DFT results

| Crystal | Space group | Case | Method | Remark | Result |
|---|---|---|---|---|---|
| (016) Pt2CuF12 surface | P-1 | top layer 2 F (out of Pt2CuF12), then PtF4 (out of Pt2CuF12), CuPtF8 (out of Pt2CuF12), CuPt2F10 (out of Pt2CuF12) and Pt2CuF12 | r²SCAN+rVV10 | The work function lies outside the usual range, so it may be wrong | moment within spheres of topmost atoms (Cu) 0.82 μB |
| (01-12) RhLiF6 surface | R-3 | top layer F, then 2 F | r2SCAN meta-GGA | - | moment within spheres of topmost atoms (Rh) 0.98 μB |
| Gd2W4O15 | P-1 | (001) surface, ending in 2 O over 2 W | r2SCAN meta-GGA | - | moment within spheres of topmost atoms (Gd) 6.86 μB |
| (114) Cu2Ba3O5 surface | Immm | top layer Cu, then BaO | r2SCAN meta-GGA | - | moment within spheres of topmost atoms (Cu) 0.01 μB |
| Ti2FeSi2 | C2/m | (001) surface, ending in Ti over Si | r2SCAN meta-GGA | - | moment within spheres of topmost atoms (Fe) 1.25 μB |
| (110) Co2C surface | Pnnm | top layer Co, then Co and 2 C | r2SCAN meta-GGA | - | moment within spheres of topmost atoms (Co) 1.54 μB |
| (101) TaFeTe3 surface | P21/m | top layer Te, then Te and Ta | r²SCAN+rVV10 | - | moment within spheres of topmost atoms (Ta) 0.26 μB; moment within spheres of topmost atoms (Fe) 2.81 μB |
| (110) SnAu2Gd2 surface | P4/mbm | top layer a half layer of Sn, then Gd | r2SCAN meta-GGA | - | moment within spheres of topmost atoms (Gd) 7.13 μB |
| (100) Mn3SiO4F2 surface | Pnma | top layer 2 F, then MnO | r²SCAN+U | - | moment within spheres of topmost atoms (Mn) 4.08 μB |
| (101) Zn3Pt4Mn surface | I4/mmm | top layer a half layer of Zn, then Pt, Zn, Pt and Mn | r2SCAN meta-GGA | - | moment within spheres of topmost atoms (Mn) 4.14 μB |
| (10-1) NiNdB5O10 surface | P21/c | top layer O, then B (out of BO), a half layer of O, O (out of BO) and O | r²SCAN+U | 4f moments left out | moment within spheres of topmost atoms (Ni) 1.65 μB |
| (100) Ga4Co surface | Im-3m | top layer a half layer of Co, then 4 Ga | r2SCAN meta-GGA | - | moment within spheres of topmost atoms (Co) 1.12 μB |
| (01-12) RuAgF6 surface | R-3 | top layer F, then 2 F | r2SCAN meta-GGA | - | moment within spheres of topmost atoms (Ru) 1.55 μB |
| (102) CuBa2F6 surface | I4/mmm | top layer a half layer of F, then Ba | r2SCAN meta-GGA | - | moment within spheres of topmost atoms (Cu) 0.70 μB |
| (110) MnVAs surface | P4/nmm | top layer a half layer of V, then MnAs | r2SCAN meta-GGA | - | moment within spheres of topmost atoms (Mn) 3.94 μB |
| Mn2CoAl | F-43m | (110) surface, ending in Mn2CoAl over Mn2CoAl | r2SCAN meta-GGA | - | moment within spheres of topmost atoms (Mn) 3.71 μB; moment within spheres of topmost atoms (Co) 1.52 μB |
| (100) Bi2Mn2Ca surface | P21/m | top layer Ca, then 2 Bi | r2SCAN meta-GGA | - | moment within spheres of topmost atoms (Mn) 4.13 μB |
| (100) Co2Zr2Sc3 surface | C2/m | top layer a half layer of Sc, then Sc and Zr | r2SCAN meta-GGA | - | moment within spheres of topmost atoms (Co) 0.84 μB |
| (001) C6H12N2NiO6 surface | P21 | top layer H, then OH2 (out of CONH3), C (out of CH), COH, H (out of CH), CNH (out of CONH3) and O | r²SCAN+U+rVV10 | - | moment within spheres of topmost atoms (Ni) 1.69 μB |
| Ag3AuF12 | P-1 | (1-10) surface, ending in F over F and F | r2SCAN meta-GGA | - | moment within spheres of topmost atoms (Ag) 0.18 μB |
| (021) Mn3B surface | Cmcm | top layer Mn, then MnB | r2SCAN meta-GGA | - | moment within spheres of topmost atoms (Mn) 3.89 μB |
| (210) MnWB surface | Pnma | top layer B, then W | r2SCAN meta-GGA | - | moment within spheres of topmost atoms (Mn) 3.14 μB |
| (100) CoSrF5 surface | C2/c | top layer F, then F and SrCoF | r²SCAN+U | - | moment within spheres of topmost atoms (Co) 3.01 μB |
| Ce3Si2S8Br | C2/c | (110) surface, ending in half a plane of Br over Ce | r2SCAN meta-GGA | - | moment within spheres of topmost atoms (Ce) 1.00 μB |